First-principles data

triclinic Co1 Dy2 O14 S2 Te2(001) (space group P-1, no. 2), a half-occupied layer of Co termination above O / r2SCAN+U (remark: 4f levels left out) / empty surface states below conduction bottom 0.97 eV / tensile surface stress averaged over directions -0.1 N/m
Y2Cu2O5 (space group Pna21), (100) surface, ending in half a plane of O over Cu, Y, half a plane of O and O / r2SCAN / empty surface states below conduction bottom 0.55 eV / tensile surface stress averaged over directions 0.3 N/m